| compound | case | method | remark | result |
|---|---|---|---|---|
| Hf(HF)(NH)F adsorbate on the Hf/N-terminated HfN(100) facet | - | optB88-vdW//rev-vdW-DF2 | the same calculation in rev-vdW-DF2 missed its lab check; some starts fell apart, so it may be short-lived | formation energy taking Hf(s), HF(g), NH3(g) and H2(g) as the reference states -4.19 eV |
| interstitially incorporated C close to where the Al2O3 film meets the 4H-SiC(0001) substrate | 1.7 Å into the 4H-SiC from interface 2, the C face, (000-1), of 4H-SiC against Al2O3, bonded to 2 C at charge +2, bonded to 2 C + 1 Si at charge -2, Fermi level at the VBM of 4H-SiC, against graphite | HSE06 | one site in one model; includes a wider rearrangement of the stack; the defect moves or rebonds away from this site; not converged with the cell's size; not checked against measurements | defect formation energy E_f for q = +2 0.39 eV; defect formation energy E_f for q = +1 1.76 eV; defect formation energy E_f for q = 0 2.61 eV; defect formation energy E_f for q = -1 4.28 eV; defect formation energy E_f for q = -2 6.94 eV |